First-principles data

Rb2PtC2 [No. 164]; a photodiode's simulation (drift-diffusion, with HSE06's gap and AMSET on r2SCAN's bands); photodiode 3 dB bandwidth 1.45 GHz; bandwidth-efficiency product (BEP) 1.45 GHz; saturation current density J_sat 66.79 A/cm²; quantum efficiency at a wavelength of 193 nm 100 %
ScV2O6 [No. 8]; r2SCAN+DMFT at 600 K with no U on the anions, paramagnetic, at long wavelengths; long-wavelength index of refraction from dynamical mean-field theory 2.289
Ta2Te [No. 129]; r2SCAN; r2SCAN logarithmically averaged phonon energy ħω_log 10.7 meV; r2SCAN London penetration depth λL in the clean limit 134 nm; coherence length ξ of the defect-free superconductor calculated with the r2SCAN functional 10 nm; superconducting gap variation over the Fermi surface (r2SCAN) 41 %; r2SCAN-calculated λ × mean-squared phonon energy 212 meV²
BaCa2RhO5 [Immm]; r2SCAN; bulk modulus B0 131 GPa
Sr2Ca2P2O [No. 139]; r2SCAN; lattice contribution to the thermal conductivity along a at 300 K (Boltzmann transport, r2SCAN functional) 4.38 W/m-K; b-axis lattice thermal conductivity at 300 K from the Boltzmann transport equation with r2SCAN 4.38 W/m-K; lattice contribution to the c-axis thermal conductivity at 300 K from Boltzmann transport theory at the r2SCAN level 3.62 W/m-K; κ-weighted median phonon MFP (r2SCAN, BTE, 300 K) 44.1 nm; κL (avg., isotopically pure, 300 K, r2SCAN-BTE) 4.15 W/m-K; four-phonon scattering fraction for heat-carrying modes at 300 K from the Boltzmann transport equation with r2SCAN 8.2 %
Cu3ZnW4O16 [No. 1]; r2SCAN+U; phonon mean free path at 50% cumulative lattice thermal conductivity at 300 K (BTE, r2SCAN+U) 23.5 nm; four-phonon scattering fraction for heat-carrying modes at 300 K from the Boltzmann transport equation with r2SCAN+U 12.0 %; r2SCAN+U lattice thermal conductivity at 300 K for a grain size of 50 nm, normalized to the bulk value 67.4 %
PbBrCl [No. 62]; AMSET without the carriers' screening of phonons (r2SCAN's bands fitted to HSE06's, with spin-orbit coupling); μh (AMSET, 900 K) 0.0 cm²/(V s); AMSET-calculated p-type power factor maximized over carrier concentration at 900 K 1.4 μW/(cm K²); p-type Seebeck coefficient S (10¹⁹ cm⁻³, 900 K, AMSET) 572 μV/K; p-type zT_max at 900 K for an assumed κ_lat 0.13; AMSET-calculated p-type mobility at 900 K along the axis with the second-highest mobility 0.0 cm²/(V s); 1/τ_POP (holes, pure crystal, 900 K) 1681.0 per ps
MgHgSe2 [Pmn21]; Boltzmann equation in r2SCAN+rVV10; coherence fraction κC/(κP + κC) at 300 K from r2SCAN BTE calculations 14.08 %; ratio of maximum to minimum directional lattice thermal conductivity at 300 K from the Boltzmann transport equation with the r2SCAN functional 2.47; lowest principal lattice thermal conductivity at 300 K from the phonon Boltzmann equation with r2SCAN force constants 0.43 W/m-K; mean ratio of phonon line width to phonon frequency at 300 K (DFT-BTE, r2SCAN) 6.11 %; average lattice thermal conductivity at 300 K from the Boltzmann transport equation with r2SCAN 0.74 W/m-K
MgZn4Te5 [No. 82], temperature: 300; r2SCAN+rVV10; lattice contribution to the c-axis thermal conductivity at 300 K from Boltzmann transport theory at the r2SCAN level 14.19 W/m-K
CuPt2S4 [P2/m]; the Bethe-Salpeter equation for an X-ray absorption spectrum (on r2SCAN's bands) (remark: at one of S's 3 sites); σ_abs at the first S K-edge XAS peak (BSE) 0.33 Mb
Ba2CuSn3(012) surface [No. 69]; r2SCAN+rVV10; E_vac − EF 3.40 eV
NaSb3O4Br2 [No. 38], temperature: 300; HSE06; phonon thermal conductivity along c at 300 K from Boltzmann transport calculations with the HSE06 hybrid functional 0.79 W/m-K
Zr2BS [P63/mmc]; isotropic Eliashberg theory in r2SCAN; isotropic Eliashberg Tc (r2SCAN, SOC-corrected where applicable) 0.3 K
Ba3Ga2Ge2 [No. 71]; r2SCAN; electrical resistivity of a square nanowire 8 nm wide at 300 K (r2SCAN) 66.1 μΩ·cm
Sc3SiSe2 [No. 15]; linear response in r2SCAN; λep 0.21
Ba9Nb2O(CN2)N8 [No. 2]; HSE06; calculated band-gap energy 2.77 eV
Ba2SrY2Cu2PtO10 [C2/m]; r2SCAN+U; heat of formation -2.51 eV per atom
Zn3MnS4 [No. 156]; r2SCAN+U; modulus of rigidity 29 GPa; Young's modulus E 77 GPa
Sn2O3 [No. 148]; HSE06; calculated band-gap energy 3.48 eV
BaMgF4 [No. 36]; r2SCAN, of the electrons alone, at long wavelengths; linear birefringence 0.028; refr. index 1.492; vs expt.: refractive index 1.4529 (single crystal, at 480.125 nm, least principal value, 295 K)
YCo3B2 [No. 191]; r2SCAN; bulk modulus B0 206 GPa
ZrSnO4 [No. 13], temperature: 300, grain: 20; r2SCAN; lattice contribution to the c-axis thermal conductivity at 300 K from Boltzmann transport theory at the r2SCAN level 13.55 W/m-K
Ni4TiGeO8 [Cm]; r2SCAN+U with the gap of HSE06, with independent particles; thin-film extinction coefficient (k) at λ = 365 nm 0.10; optical constant n of the film at a wavelength of 365 nm 2.43
RbCu2TaTe4 [No. 40]; r2SCAN; optical dielectric constant 6.90